First-principles data

Formula, Symmetry, Case, observed, Functional, Remark, VBM depth below vacuum [eV]
MgO(001) slab, -, film 12.6 angstroms in thickness, MgO (Fm-3m): ionisation energy = 9.1 eV (UPS), DFT-r2SCAN, -, 5.47
BN, F-43m, "(110) surface, 12.7 Å film", -, WC, -, 6.57
Mo2NbReS8, -, sheet, -, DFT-r2SCAN, -, 6.07
AsClInLu, -, "neutral antisite indium on the lutetium sublattice in a sheet, calculated in a cell of 36 atoms", -, DFT-PBEsol, doubtful, 5.00
AlGaN3Sc(110) slab, I4mm, film 8.6 angstroms in thickness, -, DFT-PBEsol, -, 4.16
orthorhombic tridymite (SiO2), C2221, "(110) surface, 4.3 Å film", SiO2 (amorphous): ionisation energy = 9.4 eV, HSE06@PBE, -, 9.75
Mg2ZnO3, Immm, "(001) surface, 13.6 Å film", -, DFT-PBE, -, 4.41
AlGaO3(0001) slab, R-3, film 4.5 angstroms in thickness, -, PBE0@PBE, -, 7.55